When tetragonal FeNi2Ir intermetallic (P4/mmm, tetragonal) is calculated with r2SCAN (remark: metallic, and in good metals electrons carry most of the heat), the bulk over shear modulus is 2.19, the longitudinal sound speed is 5.46 km/s, the transverse sound speed is 2.91 km/s, the mean sound speed is 3.25 km/s, the Debye temperature is 423 K and the minimum lattice thermal conductivity is 1.2 W/(m K).
We ran r2SCAN on rhombohedral Ca4ScNb3N8 (calcium scandium niobium nitride) (R-3m, rhombohedral) and found that its plasma frequency is 3.90 eV, its rms Fermi velocity is 5.72 ×10⁵ m/s, its resistivity times mean free path is 19.3 ×10⁻¹⁶ Ω m², its lowest plasma frequency is 3.39 eV, its highest plasma frequency is 4.13 eV and its resistivity times mean free path along best axis is 17.7 ×10⁻¹⁶ Ω m².
When hexagonal LuCuO2 (lutetium copper oxide) (P6_3/mmc, hexagonal) is calculated with r2SCAN, the r2SCAN gap without the coupling is 2.76 eV.
When Pd5Cu5Ag2 (P-1) is calculated with r2SCAN, the resistivity times mean free path along worst axis is 13.2 ×10⁻¹⁶ Ω m².
We ran r2SCAN on tetragonal Sr2PdIn7 intermetallic (P-4m2, tetragonal) and found that its mean Bader charge (Sr) is 1.41 e, its mean Bader charge (Pd) is -0.84 e and its mean Bader charge (In) is -0.28 e.
When C12H13N3 (P-1) is calculated with r2SCAN+rVV10, the distance to the next valence band is 0.18 eV.
When orthorhombic Ba7Se5S (Cmcm, orthorhombic) is calculated with r2SCAN+rVV10, the electrons outside the atoms per formula unit is 0.16.
When BaSr2Ca2F10 (I4/mmm) is calculated with HSE06, the theoretical band gap is 8.6 eV.
When orthorhombic Rb2TaNiS4 (rubidium tantalum nickel sulfide) (Fddd, orthorhombic) is calculated with r2SCAN+rVV10, the field gradient Vzz (S) is 4.49 ×10²¹ V/m², the field gradient's asymmetry (S) is 0.12, the quadrupole coupling size (S) is 7.54 MHz and the highest NQR line (S) is 3.78 MHz.
When monoclinic RbHgPuTe3 (rubidium mercury plutonium telluride) (P2_1/m, monoclinic) is calculated with r2SCAN+rVV10, the formation energy is -1.0 eV/atom.
When monoclinic HfCoZn3 intermetallic (P2_1/m, monoclinic) is calculated with r2SCAN, the mean Bader basin volume (Hf) is 14.5 Å³, the mean Bader basin volume (Co) is 14.8 Å³ and the mean Bader basin volume (Zn) is 14.8 Å³.
We ran HSE06 on rhombohedral Tl3MoF6 (thallium molybdenum fluoride) (R-3m, rhombohedral) and found that its theoretical least direct gap is 1.84 eV.
When tetragonal Pd8Se (palladium selenide) (I4/mmm, tetragonal) is calculated with r2SCAN, the mean Bader basin volume (Pd) is 15.0 Å³ and the mean Bader basin volume (Se) is 16.3 Å³.
When orthorhombic Bi2NiUO8 (bismuth nickel uranium oxide) (Cmmm, orthorhombic) is calculated with HSE06, the theoretical band gap is 0.0 eV.
We ran r2SCAN+rVV10 on BaPtAuSb2 (P21/m) and found that its states at the Fermi level per eV per atom of its element (Ba 5d) is 0.41, its states at the Fermi level per eV per atom of its element (Pt 5d) is 0.47, its states at the Fermi level per eV per atom of its element (Au 5d) is 0.10, its states at the Fermi level per eV per atom of its element (Sb 5s) is 0.059 and its states at the Fermi level per eV per atom of its element (Sb 5p) is 0.51.
When rhombohedral K4CeAc3O8 (potassium cerium actinium oxide) (R-3m, rhombohedral) is calculated with r2SCAN+U shifted to the HSE06 gap, the refractive index at 589 nm (across c) is 1.87 and the refractive index at 589 nm (along c) is 1.78.